Calculated properties

Crystal  Symmetry  System  Method  Remark  Result
O vacancy with extra NH, near the a-HfO2/a-In2O3 interface  -  2.4 Å from interface 1 on the amorphous In2O3 side  HSE06  one site in one model; shallow levels aren't counted; the passivant doesn't stay bonded at the defect; the defect moves or rebonds away from this site; includes a wider rearrangement of the stack; a more oxidized form may be more stable  preferred charge state for a Fermi level at the valence band top of amorphous In2O3 6 e
gaseous BaMe  -  name: methylbarium  binary-encounter-Bethe (BEB) theory on G0W0 levels//ωB97X-D3(BJ)  not checked against measurements; too low, as an outer core shell is left out  E(σ_max) for electron-impact ionization 38 eV
dried amorphous SiO2, with strained, exposed Si and 1.4 free OH per nm²  -  C atom (in C2H6Al; bonded to 3 H and Al; one of 2 alike) of the adsorbed product of the step O-H* + AlMe3 → O-AlMe2* + CH4, coverage 0.69 per nm²  r2SCAN+rVV10  one small patch, and a learned potential made the glass; the surface is metastable, as it has a lower form; the product may have lower forms  shortest C–H bond 1.09 Å; maximum bond distance r_max(C–H) 1.10 Å; carbon–aluminum bond length 1.95 Å; z − z(top heavy atom of the adsorbate-free surface) -0.7 Å
W  Im-3m  [010] step on the (100) surface, obtained from the unreconstructed stepped (901) surface with single-layer steps and 14.2 Å terraces  r2SCAN+rVV10 on rescaled PBEsol geometries  rough, as it depends on the slab's thickness; such dipoles came out smaller than the few measured ones  step dipole per period along the edge (positive values lower the work function) 0.042 D
baddeleyite-type HfO2  -  vacancy on the O sublattice paired with a Sr substitutional on Hf, charge-state-specific ground-state geometry  r²SCAN  not checked against measurements  relaxation volume at charge -2, Fermi level at the top of the valence band 10.9 Å3; relaxation volume for q = -2, EF at the CBM 9.1 Å3; strain derivative of the defect formation energy, dE_f/dε, for biaxial tension in the (001) plane, q = -2, EF at the VBM -252 meV/%; rate of change of formation energy with axial tensile strain, stress applied along [100] only, charge -2, electron chemical potential at the valence band maximum -124 meV/%
Ge(100)-(2×1) with one SH and one H on each dimer, all SH on the same side of the dimer row  -  etch step (*Ge)2(*GeH)Ge(SH) + H2O(g) → (*Ge)2Ge(OH)(SH) + *GeH2 (H2O breaking the Ge-Ge dimer bond), site atom Ge initially bonded to S (2.26 Å) and three Ge (2.45, 2.46, 2.50 Å), 1.28 nm² supercell  HSE06-D3(BJ)//r2SCAN+rVV10  r2SCAN+rVV10 missed its lab check on barriers  activation barrier relative to the adsorbed state 1.33 eV; ETS relative to the separated reactants 0.95 eV; activation barrier in the reverse direction 0.89 eV
clean (100) surface of copper  -  F atom (bonded to 2 Cu of the surface; one of 2 alike) of reacted F2 (split into 2 × F (on Cu)), surface concentration Γ = 0.99 nm⁻²  r2SCAN on r2SCAN+rVV10 geometries  other products may be lower  Bader effective charge of fluorine in the ground state -0.70 e; F Bader charge (core-hole state, incl. hole charge) -0.04 e; number of electrons gained by the adsorbate on core-hole formation from Bader analysis, which overestimates the charge transfer 0.37
amorphous phase of SnO2  -  reaction Sn-O + HBr → Sn-Br + H-O of one molecule with one Sn-O bond, one bond selected for low ETS, r = 1.93 Å, CN(attacked Sn) = 5 O, CN(leaving O) = 2 Sn, θ(Sn–O–Sn) = 128°  r2SCAN+rVV10  this method missed its lab check on reaction energies; a learned potential made the glass; the search is unsure in glasses with a metal; the molecule falls apart with no barrier; the attacked bond doesn't fully break  reaction energy ΔE referenced to the isolated molecule and the bare glass, negative if favorable 0.30 eV
amorphous phase of Na2Si2O5  -  reaction Na-O + HF → Na-F + H-O of one molecule with one Na-O bond, at one 2.39 Å bond picked as typical, with the attacked Na bonded to 4 O, and the leaving O to 1 Si and 5 Na at angles of 80°, 81°, 105°, 117° and 155° to the bond, in the product  r2SCAN+rVV10  a learned potential made the glass; other bonds change too; the molecule falls apart with no barrier  leaving-group distance d(Na–O_lg) at the attacked Na 3.54 Å; distance between the attacked Na and the F of the molecule 2.24 Å; separation between the incoming molecule's F and the transferred H 1.34 Å; leaving O–transferred H separation 1.05 Å
C on O's site near the interface of amorphous SiO2 on amorphous InGaZnO4 (model 2)  -  1.7 Å from interface 1 on the amorphous SiO2 side  TASK  one site in one model; a metastable level in HSE06; includes a wider rearrangement of the stack; an unsure charge correction; the same calculation in HSE06 missed its lab check  +4/+3 CTL referenced to the VBM of amorphous InGaZnO4 1.36 eV; +3/+2 CTL referenced to the VBM of amorphous InGaZnO4 0.78 eV
SiH3CH3(ads) → SiH2CH3(ads) + H(ads) on C54 TiSi2(111) (Si termination, CH3 precoverage 10.3 nm⁻²)  -  supercell area of 1.36 nm²  harmonic transition-state theory on rev-vdW-DF2  this method missed its lab check on clean surfaces' barriers; the surface itself rearranges; the layer rearranges into a lower form than its reference; the layer has a lower arrangement that the search missed; the barrier may be too high, as the path starts above the reactants' lowest state; counts from the reactant's rearranged layer; may include a further rebuilding of the surface  decadic logarithm of the forward rate coefficient in s⁻¹ at 200 °C -13.1; decadic logarithm of the forward rate coefficient in s⁻¹ at 300 °C -9.0; decadic logarithm of the forward rate coefficient in s⁻¹ at 400 °C -6.0
a-In–Ga–Zn–O with cation ratio In:Ga:Zn = 5:1:6  -  O atom (neighbours In at 2.02 Å (which has 5 O), In at 2.08 Å (5 O), In at 2.17 Å (6 O), In at 2.58 Å (6 O)), pristine, quenched model 6  LAK ΔSCF on r2SCAN geometries  not checked against measurements; a learned potential made the glass  ΔBE(O 1s) relative to the O mean in the defect-free film -0.15 eV
β-Si3N4(0001) with 6.0 NH2 and 6.0 NH per nm², after adding 2.7 HCl per nm²  -  one impact of a neutral 50 eV Ar atom, incident along the normal, on a line that passes 1.67 Å from Cl 1.9 Å above the top and 1.51 Å from H 0.5 Å above the top, slab at 0 K  r2SCAN molecular dynamics  not checked against measurements; a longer run might end differently; one trajectory, not a mean  relaxed depth of the Ar that stays, relative to the highest host atom, positive downward 2.8 Å; distance from the Ar that stays to the nearest H atom (after relaxing) 2.28 Å; number of bonds of the slab remaining broken among retained atoms, after relaxation 5; N_new, new bonds in the slab between remaining atoms after relaxing 5
rhombohedral BaTiO3  R3m  Ni on Ba's site  r2SCAN with HSE06 band edges  this method missed its lab check  highest stable charge state 2 e; lowest thermodynamically stable charge state -1 e
Cu diffusion along the Σ5 (210)[001] symmetric tilt grain boundary in fcc Rh  -  -  r²SCAN  this method missed its lab check  Em of the substitutional Cu–Rh vacancy pair along [001] 1.12 eV; Em of the substitutional Cu–Rh vacancy pair along [1-20] 1.43 eV; copper interstitial or interstitialcy migration barrier in the [001] direction 1.29 eV; copper interstitial or interstitialcy migration barrier in the [1-20] direction 1.79 eV
hexagonal La2O3  -  Fe substitutional on La, total magnetic moment 6 μB for q = +1 and 5 μB for q = 0  r2SCAN + one-dimensional multiphonon theory with HSE06 coupling  the spin is unsure; the host also self-traps holes; from an extrapolated curve; such values missed their lab check badly, and real capture can be far faster  hole capture cross section by direct multiphonon emission at room temperature for the defect in charge state 0 1.1e-17 cm²